platinum thallium selenide PtTlSe (space group C2/m) by OFR2 → DOS near E_F (about ±0.2 eV) 0.152 states/eV per atom
PtO (space group F-43m) by OFR2 → DOS near E_F (about ±0.2 eV) 1.467 states/eV per atom, mean magnitude of the group velocity on the Fermi surface 3.020 10⁵ m/s, total energy with respect to the P42/m structure 874.6 meV per atom
Ga₃Al₂N₄Sb (space group Cm), (001) in-plane biaxial strain of +3%, no out-of-plane cell relaxation by r2SCAN meta-GGA → DOS near E_F (about ±0.2 eV) 0.198 states/eV per atom
La₄IrRh₃Au₂ intermetallic (space group Cm), +2.25% [100] uniaxial strain, lateral dimensions fixed by HISS+SOC → DOS near E_F (about ±0.2 eV) 0.451 states/eV per atom
LaAu₄Ga₃ intermetallic (space group P4/mmm) by TM (remark: doubtful: the cell isn't fully relaxed) → DOS near E_F (about ±0.2 eV) 0.503 states/eV per atom
AuNiSn (space group P-62m), -0.8% biaxial strain in the (11-20) plane by MS-PBEl → DOS near E_F (about ±0.2 eV) 0.536 states/eV per atom
Heusler MnCo2Si (space group Fm-3m), +2% biaxial strain in the (111) plane, other dimensions held by MS-PBEl → DOS near E_F (about ±0.2 eV) 0.321 states/eV per atom, mean magnitude of the group velocity on the Fermi surface 4.902 10⁵ m/s, spin polarisation of the electronic states near the Fermi level 99.91 %, maximum site-projected spin moment 3.095 Bohr magnetons [experimental value: unstrained MnCo2Si (L21, Fm-3m): ordered moment 3.6 μB (for Mn)]
HgGeTe (space group P3m1) by rSCAN → DOS near E_F (about ±0.2 eV) 0.222 states/eV per atom, mean magnitude of the group velocity on the Fermi surface 6.356 10⁵ m/s